AgMgGaSe3 [#8] / HSE06 with spin–orbit coupling / intrinsic thermopower at 900 K: -442 μV K⁻¹
FeGa3 (iron trigallide) [#136] / r²SCAN / hole polaron binding energy (Fröhlich model): 21 meV / Fröhlich binding energy for electrons: 14 meV
K4BeP2 [#166], negative charge carriers (e⁻) / HSE06 with spin–orbit coupling / highest power factor normalised by the relaxation time at 300 K: 2.3 ×10¹⁰ W/(m K² s) / highest power factor normalised by the relaxation time at 600 K: 6.4 ×10¹⁰ W/(m K² s) / highest power factor normalised by the relaxation time at 900 K: 11 ×10¹⁰ W/(m K² s)
α-zirconium nitride iodide / r²SCAN+rVV10 / convex hull distance ΔE_hull: 0.0 meV/atom / atomisation energy per atom: 5.74 eV per atom / crystal density: 5.30 g/cm^3 / formation energy with SOC: -1.659 eV per atom; vs experiment: density = 5.31 g/cm³ (FeOCl type, X-ray density, X-ray powder diffraction)
Ba2CaIn2As4 [C2/m] / r²SCAN+rVV10 / heat capacity per unit mass at constant volume and 298 K: 0.257 J/g·K
WO(P2O7) [#62], positive charge carriers (holes) / HSE06 with spin–orbit coupling (remark: The holes are so heavy that they may hop rather than move in bands, which the calculation assumes) / absolute Seebeck coefficient S(T = 600 K) at doping level N = 1e+18 cm⁻³: 762 μV K⁻¹ / absolute Seebeck coefficient S(T = 600 K) at doping level N = 1e+19 cm⁻³: 564 μV K⁻¹ / absolute Seebeck coefficient S(T = 600 K) at doping level N = 1e+20 cm⁻³: 366 μV K⁻¹ / absolute Seebeck coefficient S(T = 600 K) at doping level N = 1e+21 cm⁻³: 169 μV K⁻¹
CuAlCr4Se8 [#216] / r²SCAN and HSE06 / static dielectric constant ε_0: 11.2
defect chalcopyrite zinc indium selenide, calculated at 300 K / r²SCAN+rVV10 / a-axis lattice thermal conductivity: 4.7 W m-1 K-1 / b-axis lattice thermal conductivity: 4.7 W m-1 K-1 / κ_L,c: 5.1 W m-1 K-1
CuAu-ordered In0.5Ga0.5P / r²SCAN / hole polaron binding energy (Fröhlich model): 10 meV / Fröhlich binding energy for electrons: 6 meV
CsPrCdTe3 [Cmcm] / r²SCAN and r²SCAN+rVV10 / highest polar LO phonon frequency: 168 cm^-1
ordered Mg0.5Zn0.5V2O5 [#38], calculated at 600 K / r²SCAN+U / a-axis lattice thermal conductivity: 2.1 W m-1 K-1 / b-axis lattice thermal conductivity: 3.0 W m-1 K-1 / κ_L,c: 1.7 W m-1 K-1
FeV3O8 [Cm] / r²SCAN+U and HSE06 (remark: signs depend on the cell's orientation) / piezoelectric coefficient e11: -0.58 C m⁻² / piezoelectric coefficient e12: -0.10 C m⁻² / piezoelectric coefficient e13: -0.45 C m⁻² / piezoelectric coefficient e15: -0.20 C m⁻² / piezoelectric coefficient e24: 0.13 C m⁻² / piezoelectric coefficient e26: 0.21 C m⁻²